Calculated properties

Task: estimate the DFT-LDA result for the TaNbN(001) surface (P21/m, #11) (10.8 Å thick film).
Answer: electron work function 3.94 eV

Q: What does r²SCAN-L give for a neutral copper vacancy in Li5CuO4 (C2/m, #12) (40 atoms/cell)?
A: The calculated widest band gap in the vicinity of the Fermi level is 0.273 eV and the calculated energy gap between occupied and unoccupied states is 0.273 eV.

Q: What does r2SCAN meta-GGA give for Hf2Ta4SiGe3 (Amm2, #38)?
A: The mean separation ⟨d⟩ between germanium and its 9 closest neighbors is 2.695 angstrom.

Q: What does GGA-PBEsol give for Ta2W5 (C2/m)?
A: The density of states N(E) averaged over approximately E_F ± 0.4 eV is 0.426 states/eV per atom.

Q: What does PBEsol+D3(BJ) give for Sb substituting for Se in Cd3S2Se (Fdd2) (1 in 4) (remark: doubtful: the moment doesn't fit the electron count, so bands are partly filled on this k-mesh)?
A: The total spin magnetic moment of the cell is 0.774 Bohr magnetons and the highest spin magnetic moment among all atomic sites is 0.344 Bohr magnetons.

Q: What does r2SCAN meta-GGA give for the (010) surface of Ga2S2Te (Cc) (6.9 Å film)?
A: The electron affinity (EA) is 4.27 eV.

Task: estimate the r2SCAN meta-GGA result for Ir substituting for Mg in karrooite (MgTi2O5) (Cmcm) (1 in 6) (remark: doubtful).
Answer: substitution energy 8.03 eV

Q: What does DFT-LDA give for Nb substituting for Si (site 2 of 4) in SiO2 (P1) (25% Nb)?
A: The total spin magnetic moment of the cell is 1 Bohr magnetons.

Q: What does HSE06 hybrid DFT give for FeRu3Al12 (Amm2, #38)?
A: The optical transition energy (median) is 3.653 eV and the alloy formation enthalpy from the P42/mnm parent compounds FeAl3 and RuAl3 is 3.443 meV/atom.

Q: What does r2SCAN meta-GGA give for Nb2WMoSe8 (P-6m2)?
A: The density of states N(E) averaged over approximately E_F ± 0.4 eV is 0.393 states/eV per atom.

Task: estimate the GGA-PBEsol result for a neutral tin-on-indium antisite defect in Au2InSn3 (P-6m2, #187) (36-site supercell, all Δμ = 0 relative to the elemental phases) (remark: doubtful).
Answer: defect formation enthalpy ΔH_f -0.16 eV

Q: What does HLE17 give for a (0001)-cut slab of Pt2Au (parent-cubic {111} orientation, thickness of about 14 Å, with replacement of the outermost platinum by nickel)?
A: The magnetic moment per atom is 0.23 Bohr magnetons per atom.

Task: estimate the r2SCAN meta-GGA result for a neutral germanium-on-molybdenum antisite defect (next to 2 Ti) in TiMo5Ge2 (P-4m2, #115) (32 atoms/cell).
Answer: density of states N(E) averaged over approximately E_F ± 0.4 eV 0.483 states/eV per atom

Task: estimate the RS-DDH result for tetragonal scheelite BiVO4.
Answer: calculated widest band gap in the vicinity of the Fermi level 3.493 eV and calculated energy gap between occupied and unoccupied states 3.493 eV

Task: estimate the GGA-PBEsol result for Zr2WCr2Mo (C2/m, #12).
Answer: calculated E_gap 0.00 eV

Q: What does GGA-PBEsol give for a neutral Pt-on-Pd antisite (site 1 of 7) in PtPd14Cu (Amm2) (48-atom cell)?
A: The density of states N(E) averaged over approximately E_F ± 0.4 eV is 1.616 states/eV per atom.

Q: What does r2SCAN meta-GGA give for sulfur replacing arsenic (site 6 of 6) in AlBAs2 (P1, #1) (sublattice concentration 1/24)?
A: The lattice parameter a is 3.705 angstrom, the length of lattice vector b is 6.511 angstrom, the c is 9.659 angstrom, the avg. dopant–NN distance (4 neighbors) is 2.474 angstrom and the change in cell volume per atom is 0.367 %.

Task: estimate the GGA-PBEsol result for the Ba2NiCu(11-20) surface (R3m, #160) (6.4 Å thick film).
Answer: surface energy 0.58 J m⁻²

Q: What does DFT-LDA give for CrNi3 (P4/mmm, #123)?
A: The density of states N(E) averaged over approximately E_F ± 0.4 eV is 1.466 states/eV per atom.

Q: What does GGA-PBEsol give for the (001) surface of Au3Sn2Ge2 (C2/m) (6.2 Å film)?
A: The ⟨d_NN⟩ is 2.611 angstrom, the film thickness t from the outermost nuclear positions is 3.742 angstrom and the shortest interatomic contact is 2.516 angstrom.

Q: What does PET-OMat-S (machine-learned potential) give for the Pu(010) surface (Fddd, #70) (9.7 Å thick film)?
A: The surface energy is 1.59 J m⁻².

Q: What does GGA-PBEsol give for Sn6SiO8 (F-43m, #216)?
A: The elastic stiffness c44 is 28.10 GPa and the Poisson's ratio (Voigt–Reuss–Hill average) is 0.286.

Task: estimate the r2SCAN meta-GGA result for the CsLiHgF6(11-20) surface (P312, #149) (8.2 Å thick film) (remark: doubtful: the cells may differ in a second way, such as a distortion that only some of them made, so their differences needn't come from the stated change).
Answer: ionization potential (IP) 7.70 eV

Task: estimate the AM05 result for Sb substituting for Al (site 2 of 2) in D022 VAl3 (I4/mmm) (1 in 27) (remark: doubtful: the average over energy may be far from the value at the Fermi level itself, and can even change the other way).
Answer: density of states N(E) averaged over approximately E_F ± 0.4 eV 0.474 states/eV per atom

Q: What does r2SCAN meta-GGA give for Ir substituting for Co in Heusler FeCo2Ge (Fm-3m) (1 in 16) (remark: doubtful: the average over energy may be far from the value at the Fermi level itself, and can even change the other way)?
A: The density of states N(E) averaged over approximately E_F ± 0.4 eV is 0.301 states/eV per atom and the electron spin polarization in an energy window around E_F is 0.72 %.

Q: What does HSE06 hybrid DFT give for the AlSiCN(11-20) surface (P3m1, #156) (7.7 Å thick film)?
A: The calculated E_gap is 2.90 eV.

Q: What does GAM give for a neutral titanium vacancy in TiMo2Si2C5 (R3m, #160) (40 atoms/cell)?
A: The density of states N(E) averaged over approximately E_F ± 0.4 eV is 0.380 states/eV per atom.

Task: estimate the HISS+SOC result for the LaVO4(001) surface (I41/a, #88) (11.9 Å thick film).
Answer: electron affinity (EA) 3.13 eV

Task: estimate the r²SCAN+rVV10 result for scandium replacing aluminum in D03 Fe3Al (sublattice concentration 1/8).
Answer: substitution energy 0.89 eV

Task: estimate the AM05 result for a neutral strontium vacancy (6-fold site) in Sr4Te3 (R-3m, #166) (28 atoms/cell) (remark: doubtful: the moment doesn't fit the electron count, so bands are partly filled on this k-mesh).
Answer: total spin magnetic moment of the cell 1.56 Bohr magnetons and highest spin magnetic moment among all atomic sites 0.025 Bohr magnetons

Task: estimate the MACE-MPA-0 (machine-learned potential) result for a neutral arsenic self-interstitial in B6P5As (Cm, #8) (24-site supercell, all Δμ = 0 relative to the elemental phases).
Answer: defect formation enthalpy ΔH_f 7.06 eV

Q: What does r2SCAN meta-GGA give for the (11-20) surface of PdWP2 (P63/mmc) (8.5 Å film)?
A: The surface energy is 1.79 J m⁻².